formula, case, functional, remark, result
adsorbed layer of N(CH3)2 on Si-terminated CoSi2(111), lateral cell area: 1.12 nm², optB88-vdW//rev-vdW-DF2, "not checked against measurements; the surface itself rearranges; a forced packing, past saturation", "adlayer formation energy per adsorbate at 8.1 nm⁻², from CH4(g), NH3(g) and H2(g) 2.94 eV"
amorphous In-Ga-Zn oxide (In:Ga:Zn = 1:3:6), "O atom (neighbours Ga at 1.80 Å (which has 4 O), Ga at 1.85 Å (4 O), Zn at 2.06 Å (4 O); 3.22 Å from the defect) at an O vacancy (charge +2; the missing O was bonded to 2 Ga and 1 Zn; nearest metals Ga at 1.8 Å, Zn at 2.0 Å, Ga at 2.7 Å, Zn at 3.0 Å and Zn at 3.5 Å), 1 eV broadening, energy scale calibrated to ZnO's measured peak", r2SCAN with a full core hole, not checked against measurements; a learned potential made the glass; includes a lasting rearrangement of the glass, O K-edge XAS peak cross-section (1st of 2 peaks) 1.05 Mb; O K-edge XAS intensity at the top of peak 2 of 2 (as a cross section) 1.06 Mb
amorphous In-Ga oxide (In:Ga = 1:2), "Ga atom (bonded to 6 O; 2.55 Å from the defect) at interstitial H (charge -1; as a hydroxyl; nearest metals Ga at 2.3 Å, Ga at 2.5 Å, In at 2.7 Å, Ga at 2.9 Å and In at 3.1 Å)", r2SCAN meta-GGA, "such values missed their lab check; a learned potential made the glass; metals trap two of the electrons, and in HSE06 such forms are almost never as stable as charge +1", ⁷¹Ga C_Q 27.2 MHz; EFG asymmetry parameter η 0.71
methyl-terminated OSG (SiCOH) with Me/Si ≈ 0.67 (Si27C18O45H54 cell), "one HF molecule, at the bottleneck of one simulation cell, centered 2.19 Å from the nearest atom of the unperturbed glass, shortest guest–host contact H···H 1.87 Å", r2SCAN+rVV10, the glass is a bond-switching model; a lower path may be missing, jump length across the barrier 1.7 angstrom; max net atomic shift over the hop (glass atoms only) 0.3 angstrom; ETS − E(shallower site) for that single hop at coarser settings 0.02 eV; single-hop migration barrier from the deeper site (coarser settings) 0.16 eV
a-InGaZnO4 model prepared by cooling at 270 K/ps, "O atom (bonded to 1 In, 1 Ga and 1 Zn; 2.85 Å from the defect) at an O vacancy holding one H (charge +1; as H on metal; the missing O was bonded to 2 In and 2 Zn; nearest metals Zn at 1.7 Å, Zn at 2.0 Å, In at 2.1 Å, In at 3.0 Å and In at 3.5 Å)", r2SCAN meta-GGA, "not checked against measurements; a learned potential made the glass; without the cell's charged background, about 0.2 eV higher per unit of positive charge; with the core hole its sign may differ", initial-state O 1s core-level binding energy shift relative to the O average in the defect-free film -0.22 eV; initial-state ΔBE(O 1s) vs. the same atom without the defect -0.05 eV
gaseous MoOCl2, name: dichlorooxomolybdenum, ωB97M-V//ωB97X-D3(BJ), -, spin multiplicity of the ground state 3
dissociative electron attachment to gas-phase CH2FCHF2 forming CH2F⁻ and CHF2, "parent molecule: 1,1,2-trifluoroethane", B2GP-PLYP-D3(BJ)//ωB97X-D3(BJ), not checked against measurements, thermodynamic threshold (T = 0 K) 3.78 eV
reaction Al(C2H5)* → Al* + C2H5* on Al-terminated θ-CuAl2(001), -, rev-vdW-DF2, this method puts whole depositions too far uphill, reaction energy with each species adsorbed separately -0.21 eV
"single hafnium atom on free-standing graphene with a four-atom vacancy centred on one C with its three neighbours, its 6 edge atoms each bonded to one H", -, r2SCAN+rVV10, this method missed its lab check, transition-state energy for penetration relative to the free atom -3.24 eV; ETS for penetration vs. bulk Hf 3.45 eV; energy relative to an adatom on the pristine sheet at the transition state for passing through -1.60 eV
"HCl-dosed hydroxylated m-HfO2(001), 7.6 bridging OH/nm² before dosing and 3.8 HCl/nm² adsorbed", A = 1.05 nm² per surface cell, r2SCAN+rVV10, -, "mean Bader charge of added H bonded to 1 O 0.63 e; d_H-O (avg.), added H bound to 1 O 0.967 angstrom"
bare Cu(111), "reaction Ru(chd)(CO)3 → Ru(CO)3* + chd* (Ru(chd)(CO)3 = tricarbonyl(1,3-cyclohexadiene)ruthenium), 0.88 nm² cell", RPBE//r2SCAN+rVV10, r2SCAN+rVV10 missed its lab check on barriers; a lower path may exist; crowded by its periodic images, TS energy relative to separated reactants 1.44 eV; largest step barrier relative to a minimum on the path 0.28 eV
Ga-substituted wurtzite Al0.67Sc0.33N (16.7% cation-site substitution), "uniform switching path through layered-hexagonal, (0001) film, ε_biax = -3%, one quasirandom Al24Sc16Ga8N48 cell", DFT-LDA, -, spontaneous polarization Ps (half the switched charge along c) 131.7 μC/cm2
clean W(110) vs. a-Si3N4 bearing 4.3 NH2/nm² and 4.3 NH/nm², "initial uptake of Mo(CO)6 after the inhibitor pyrrole (100 Pa; a layer with a one-molecule gap in each cell wherever it stays), precursor pressure of 10 Pa", transition-state theory on optB88-vdW//r2SCAN+rVV10 (no better than guessing on published processes), "r2SCAN+rVV10 missed its lab check on sticking probabilities; first steps on ideal surfaces, not a film's selectivity; one patch of a glass that a learned potential made; the slab has a lower form; this approach missed its lab check on selectivity; uptake on Si3N4 is rough; uptake on W(110) is rough", log10(R_W(110)/R_Si3N4) for uptake at 150 °C 6.0; log10(R_W(110)/R_Si3N4) for uptake at 250 °C 3.9
amorphous AlF3, "reaction Al(HCOO)3* → Al vacancy + Al(HCOO)3(g) at a top Al atom (originally bonded to 5 F), 1.39 nm² cell", r2SCAN+rVV10, not checked against measurements; one site of one small amorphous model, energy cost of releasing the etch product from the surface into the gas phase 4.42 eV
the gas-phase reaction HfF4(SMe2) → HfF4 + Me2S, -, PBE0-D3(BJ), not checked against measurements, bond dissociation energy at 298 K (as an enthalpy) 71.9 kJ/mol; reaction entropy at 298 K and 1 bar 142 J/(mol K)
polar orthorhombic (Pca21) HfO2 with Ca on 3.12% of the cation sites and compensating vacancies on 1.56% of the O sites, "(111) film at +1% biaxial strain, one quasi-random Hf31CaO63 cell", r2SCAN+rVV10, -, density 10.144 g/cc; ω_eff of the polar phonons 298 1/cm